## CoAgBi6 (space group R-3, no. 148), in the CoAgSn6 lattice
DFT-PBEsol results
⟨dNN⟩: 2.538 Å
average Bi-site bond length (first coordination sphere): 2.505 Å

## HgZn5STe3Se2 (space group Pm, no. 6)
DFT (LDA) results
volume: 24.7 Å³ per atom

## Ba2Au6Tl5Pb (space group Pm, no. 6)
DFT-r2SCAN results
formation energy from the elements: -0.39 eV/atom

## Gd3O (space group P6322, no. 182)
DFT-r2SCAN results
polycrystalline transverse sound velocity: 1.985 km/s
Debye temperature from elastic constants: 228.2 K

## Au8Sn3 (space group C2/m, no. 12)
DFT-PBEsol results
remark: without LO-TO splitting
highest-frequency Γ mode without LO–TO splitting: 154 cm⁻¹

## MgSc2O4 (space group Cmce, no. 64)
SevenNet-l3i5 (machine-learned potential) results
minimum optical phonon frequency ω_min at the Γ point (imaginary modes negative): -175.2 cm⁻¹

## Ni4Pd3 (space group I4/mmm, no. 139)
DFT (LDA) results
net magnetic moment μ: 0.47 μB/atom

## EuHg (space group Pm-3m, no. 221), atoms initially in the CsCl-type arrangement
PBEsol+D3(BJ)+U results
D(E) averaged from about 0.4 eV below to about 0.4 eV above EF: 0.605 states/eV per atom
near-EF spin polarization: -0.80 %
largest single-site spin moment (m_max): 6.760 μB

## RbK3Ga4H4 (space group Pm, no. 6)
DFT (LDA) results
remark: doubtful: it includes the strain energy of another functional's geometry
formation energy from the elements: -0.25 eV/atom

## Al2InGaSe2S2 (space group P1, no. 1)
HSE06+D3 results
calculated electronic band gap: 2.33 eV

## C18H10S4 (space group P-1)
HISS results
calculated electronic band gap: 1.54 eV

## Ta7Co6 (space group R-3m), +0.5% biaxial strain in the (0001) plane
DFT-PBEsol results
D(E) averaged from about 0.4 eV below to about 0.4 eV above EF: 1.029 states/eV per atom
E_strain: 0.903 meV per atom
mean in-plane stress σ∥ (positive = tensile): 2.237 GPa

## In2Al4P3Sb3 (space group P3m1, no. 156)
PET-OMAD-S (machine-learned potential) results
remark: without LO-TO splitting
highest-frequency Γ mode without LO–TO splitting: 424 cm⁻¹

## RaSr2Hg6As6 (space group P-31m)
DFT-r2SCAN results
formation energy from the elements: -0.50 eV/atom

## BaRh3Pb2 (space group P6/mmm, no. 191)
DFT-PBEsol results
formation energy from the elements: -0.22 eV/atom

## Mg2Ge2SbPAs2 (space group P1)
DFT-PBEsol results
formation energy from the elements: -0.18 eV/atom

## Ca2SeF2 (space group P-3m1, no. 164)
DFT-HSE06 results
bulk elastic modulus: 62 GPa

## Be3HgS4 (space group P-43m, no. 215)
DD-r2SCANH results
calculated electronic band gap: 3.70 eV

## Li2GeTe3 (space group P1)
WC results
me*: 0.50 m_e

## S (space group Pnnm, no. 58), biaxial ε∥ = -1.5%, (001) plane
r2SCANh results
calculated electronic band gap: 2.96 eV
experiment: unstrained S (Fddd): band gap 2.6 eV (300 K)

## Sr2UMgO6 (space group Fm-3m, no. 225)
DFT-r2SCAN results
remark: without LO-TO splitting
highest-frequency Γ mode without LO–TO splitting: 805 cm⁻¹

## C14H10N4S4 (space group C2/m, no. 12), -3.6% uniaxial deformation along [001]
r2SCAN+D3(BJ) results
distance from H to its farthest first-shell neighbor: 1.082 Å
mean transverse strain ε_trans: 0.829 %

## beta-cristobalite SiO2 (space group I-42d), +6.75% shear strain between [100] and [001]
DFT (LDA) results
remark: doubtful
reciprocal of the direction-averaged inverse hole effective mass: 1.736 m_e

## URuGa5 (space group P4/mmm), +3.6% shear strain between [110] and [001]
DFT-PBEsol results
remark: not the ground state
⟨dNN⟩: 2.611 Å
minimum distance from U to its nearest neighbors: 2.896 Å
distance from U to its farthest first-shell neighbor: 3.334 Å